Calculated properties

At the HSE06 level, a substitutional zirconium impurity at the indium site (Zr_In) in ordered In0.25Al0.75P (P-43m, no. 215) (an ordered alloy) (remark: this method missed its lab check on levels) shows a ZPL (h⁺ capture at q = 0) of 1.71 eV, a reorganization energy for hole capture by the q = 0 defect of 0.15 eV, a mean phonon energy ħω for hole capture at q = 0 of 44 meV, a S (Huang–Rhys, lower bound) for h⁺ capture at q = 0 of 3.3, a crossing-point barrier for nonradiative multiphonon hole capture by the center in charge state 0 of 4.09 eV and an E_em (radiative h⁺ capture, initial charge 0) of 1.56 eV.
At the TASK on r2SCAN geometries level, bulk BP (F-43m) in which 1.56% of the boron sites are occupied by silicon (impurity density 6.7×10²⁰ cm⁻³) (periodic array of neutral dopants, at the undoped r2SCAN lattice, no spin-orbit coupling) (remark: the same calculation in HSE06 missed its lab check) shows a computed energy gap change of the dopant-free host with an equal number of excess electrons in a homogeneous neutralizing background of -0.010 eV, an optical effective mass of the undoped host with the same number of electrons added in a jellium background of 0.352 m₀ and an unscreened ħω_p (undoped host, same electron count, jellium background) of 1.62 eV.
According to G0W0@ωB97X-D3(BJ)//ωB97X-D3(BJ), gaseous Mn(MeCp)(CO) (name: carbonyl(methylcyclopentadienyl)manganese) (remark: not checked against measurements) has a binding energy of occupied level 1 counted down from the HOMO, degenerate levels counted once of 6.3 eV, a binding energy of occupied level 2 counted down from the HOMO, degenerate levels counted once of 7.6 eV, a binding energy of occupied level 3 counted down from the HOMO, degenerate levels counted once of 8.0 eV, a binding energy of occupied level 4 counted down from the HOMO, degenerate levels counted once of 8.7 eV, a binding energy of occupied level 5 counted down from the HOMO, degenerate levels counted once of 8.9 eV and a binding energy of occupied level 6 counted down from the HOMO, degenerate levels counted once of 9.5 eV.
According to optB88-vdW//rev-vdW-DF2, the dissociation of adsorbed CH3CH2OH into adsorbed CH3CHOH and H on N(CH3)2-precovered Mo(110) (4.5 N(CH3)2 per nm²) (1.12 nm² cell) (remark: not checked against measurements; the layer rearranges into a higher form than its reference, and a lower one may exist) has an energy of reaction with all species adsorbed separately of -0.12 eV.
According to HSE06 on r2SCAN geometries, an O atom (bonded to 2 In and 2 Zn; 3.25 Å from the defect) at interstitial H (charge -1; as H on metal; nearest metals Zn at 1.6 Å, Zn at 1.7 Å, In at 3.1 Å, In at 3.4 Å and Zn at 3.4 Å) in amorphous oxide with a metal composition of In:Ga:Zn = 5:1:6 (remark: such values missed their lab check; a learned potential made the glass; usually not the lowest form at this charge; includes a lasting rearrangement of the glass) has an electric quadrupole coupling constant C_Q of the O-17 nucleus of 2.92 MHz.
At the HSE06 on r2SCAN geometries level, an O atom (bonded to 3 Ga; to 3 Ga and 1 Zn without the defect; 2.47 Å from the defect) at an O vacancy holding one H (charge -1; as H on metal; the missing O was bonded to 3 In and 1 Ga; nearest metals Ga at 2.0 Å, In at 2.3 Å, In at 2.3 Å, In at 2.4 Å and Ga at 2.8 Å) in amorphous oxide with a metal composition of In:Ga:Zn = 2:3:1 (remark: such values missed their lab check; a learned potential made the glass; it may ionize in a larger cell; metals trap two of the electrons, and in HSE06 such forms are almost never as stable as charge +1; includes a lasting rearrangement of the glass) shows an electric quadrupole coupling constant C_Q of the O-17 nucleus of 4.65 MHz.
According to rev-vdW-DF2, AlH(Me-amd) adsorbed on Al/Cu-terminated η2-CuAl(001) (axes b < c < a) (Me-amd: N,N'-dimethylacetamidinate) (remark: this method missed its lab check) has a formation energy relative to Al(s), CH4(g), NH3(g) and H2(g) of 1.75 eV.
At the r2SCAN+rVV10 level, a loss peak (mostly the O-H stretch of OH bonded to Si) in the infrared difference spectrum (after less before, reacting groups only, field normal to the surface, 20 cm-1 line width) of the step O-SiMe3* + BCl3 → O-BCl2* + SiMe3Cl (earlier: SiMe3(NMe2) binds at O-H and loses NMe2 as HNMe2) on SiO2(101) (α-cristobalite, 4.9 single silanols/nm²) (1.6 nm² cell) (remark: such values missed their lab check in r2SCAN+rVV10; the product may have lower forms) shows a ν̃_harm of 3786 cm^-1.
According to LAK with a full core hole on r2SCAN geometries, an O atom (neighbours In at 2.07 Å (which has 5 O), In at 2.08 Å (5 O), In at 2.11 Å (6 O)) in amorphous InGaO_x (In/Ga = 2/1) (defect-free, quenched sample 6, 1 eV broadening, energy scale calibrated to ZnO's measured peak) (remark: such values missed their lab check; a learned potential made the glass) has an O K-edge XANES onset energy at σ = 0.25 Mb of 531.31 eV, a center of gravity of the O K-edge absorption from 528 to 548 eV of 538.47 eV, a photon energy of the 1st of 5 absorption maxima at the oxygen K edge of 533.0 eV, an O K-edge NEXAFS peak energy (2nd peak out of 5) of 534.9 eV, an energy of the 3rd of 5 absorption maxima at the oxygen K edge of 538.3 eV and an energy of the 4th of 5 peaks in the oxygen K-edge X-ray absorption spectrum of 544.4 eV.
According to r2SCAN+rVV10, Li on Al's site in Al2SbAs (P-4m2) (an ordered alloy) has a number of unpaired electrons (q = -1) of 1, a number of unpaired electrons (q = -2) of 0.0 and a μ_Li in the PAW sphere at defect charge state q = -1 of 0.01 μ_B.
According to LAK on r2SCAN geometries, an O atom (bonded to 2 In and 2 Ga at 1.84 to 2.23 Å) in amorphous oxide with a metal composition of In:Ga:Zn = 2:1:2 (defect-free, quenched sample 6) (remark: such values missed their lab check; a learned potential made the glass) has an electric quadrupole coupling constant C_Q of the O-17 nucleus of 2.14 MHz.
At the r2SCAN+rVV10 level, perovskite-phase BaTiO3 with Y occupying 2 of the Ba sites and Al occupying 2 of the Ti sites in 8 formula units (one quasi-random cell, stress-free, space group Cm) (remark: not checked against measurements) shows a mean distance between yttrium and its coordinating neighbours of 2.477 Å, a d_min of Y bonds of 2.322 Å, an effective number of neighbours coordinating yttrium of 7.6, a greatest distance of any Y atom from its ideal site of 0.47 Å, a mean distance between barium and its coordinating neighbours of 2.806 Å and a d_min of Ba bonds of 2.729 Å.
According to HISS, a •In≡P2O dangling bond with an added H, near the HfO2/InP(001) interface with In termination (1.0 Å into the InP from interface 2, the lower cation-terminated (001) face of InP against HfO2) (remark: one site in one model; a lower structure may be missing; a form with H as a separate proton is probably lower; not checked against measurements) has a H binding energy E_b (free-atom reference, E_F at the InP VBM, positive = bound) of 0.36 eV.
According to rev-vdW-DF2, HfSSe on ZrS2 with the Se plane at the interface (Se-Hf-S upward), AbC AbC stacking (sites lettered from the bottom, anions in capitals, strained to a common lattice) (remark: not checked against measurements) has an E_VBM − E_vac (top side) of -5.905 eV and a conduction-band minimum (CBM) measured from the upper-surface vacuum level of -5.440 eV.
At the RPBE level, Cl diffusion within the Σ5 symmetric tilt grain boundary with (310) boundary plane and [001] tilt axis in fcc Rh (remark: the same calculation in r2SCAN missed its lab check) shows a diffusion activation energy along [1-30], including any defect formation of 1.35 eV.
At the harmonic transition-state theory on rev-vdW-DF2 level, the reaction RuCl2(CO)3* + B* → RuCl(CO)3* + BCl* on the Ru(0001) surface (remark: this method missed its lab check on barriers; a ligand is bound by another atom than usual) shows a common logarithm of the rate constant of the back reaction in s⁻¹ per site, at 300 °C and unit coverages of 1.9.
At the HSE06 level, a substitutional boron impurity at the germanium site (B_Ge) in ordered GeSe0.25S0.75 (P-1, no. 2) (an ordered alloy, on the 2i site with 2 S + 1 Se neighbours at a mean 2.47 Å) shows a d_min(B–S), q = +1 of 1.80 Å, a boron displacement from the lattice site in the +1 charge state of 1.14 Å, a d_min(B–S), q = -1 of 1.88 Å and a boron displacement from the lattice site in the -1 charge state of 1.56 Å.
At the DD-PBE0 on HSE06 geometries level, the silicon–hafnium complex (Si_Al–Hf_Al) in AlN (charge -1, spin 1/2, about Cs symmetry, nucleus: N with 3 Al at 1.86 to 1.89 Å and 1 Hf at 2.11 Å, 2.11 Å from the atom with the most spin, mean of 2 alike) shows a ¹⁴N isotropic hyperfine coupling constant of 1.75 MHz, a dipolar hyperfine coupling T of ¹⁴N (A∥ = A_iso + 2T) of 1.43 MHz, an e²Qq/h (¹⁴N) of -0.91 MHz and a site spin magnetisation (Voronoi-cell integration) of 0.042 electrons.
According to LAK on r2SCAN geometries, a Zn atom (neighbours O at 1.93 and 1.93 Å; H at 1.66 Å; nearest metal Zn at 2.58 Å; 1.64 Å from the defect) at an O vacancy holding one H (charge 0; as H on metal; the missing O was bonded to 1 In and 3 Zn; nearest metals Zn at 1.6 Å, In at 2.1 Å, Zn at 2.1 Å, Zn at 2.1 Å and Zn at 3.1 Å) in amorphous InZnO_x (In/Zn = 1/3) (remark: a learned potential made the glass; it may ionize in a larger cell; this form is never the stable one in HSE06) has a s-projected atomic spin population (PAW sphere) of 0.025 electrons, a p component of the local spin magnetization in the PAW sphere of 0.046 electrons and a n_d↑ − n_d↓ in the atom's PAW sphere of 0.010 electrons.
According to r2SCAN-D4//ωB97X-D3(BJ), the reactant adduct in the vapor-phase protolysis step B(CH3)3 + N2H4 → B(CH3)2(NHNH2) + CH4 (singlet) (remark: not checked against measurements) has a H − H(separated reactants) at 298 K of -76.9 kJ mol⁻¹.
According to r2SCAN on HSE06 geometries, the sulfur–boron complex (S_C–B_Si) in 4H-SiC (P6_3mc, no. 186) (4H polytype, charge 0, spin 1/2, on the hexagonal site of C and the hexagonal site of Si, about Cs symmetry) (remark: the cell is far too small for this state; sensitive to the k-mesh) has a total boron spin population of 0.00 electrons, a total carbon spin population of 0.25 electrons, a total sulfur spin population of 0.02 electrons and a total silicon spin population of 0.73 electrons.
At the PBEsol (partly with r2SCAN force constants) + T-matrix and Boltzmann transport level, a substitutional strontium impurity at the indium site (Sr_In) in InP (charge -1, no free-carrier scattering) (remark: the same calculation in r2SCAN missed its lab check on dopants that give free carriers; the defect's scattering is probably a little low) shows a κ_ph (T = 300 K, n_def = 1 × 10¹⁷ cm⁻³) of 50.5 W/(m K), a κ_lat(300 K) at a defect concentration of 1×10¹⁸ cm⁻³ of 46.5 W/(m K), a κ_lat(300 K) at a defect concentration of 1×10¹⁹ cm⁻³ of 33.4 W/(m K), a lattice thermal conductivity κ_L (300 K, 1e20 defects/cm³) of 17.0 W/(m K) and a phonon thermal conductivity at room temperature and a defect density of 1 × 10²¹ cm⁻³ of 7.22 W/(m K).
At the harmonic transition-state theory on r2SCAN+rVV10//rev-vdW-DF2 level, c-[CCHCHCHCHCH]* → CHCHCHCHCHC* on Co(0001) (remark: the same calculation in rev-vdW-DF2 missed its lab check on barriers; its magnetic state may differ from rev-vdW-DF2's) shows a lg(k_rev/s⁻¹) at 300 °C of 8.7.
According to binary-encounter-Bethe (BEB) theory on Hartree-Fock orbitals with an ωB97M-V threshold, gaseous AlMe2(hfac) (name: (hexafluoroacetylacetonato)dimethylaluminium) (remark: this method missed its lab check) has a maximum total ionisation cross section by electron impact of 22.5 Å².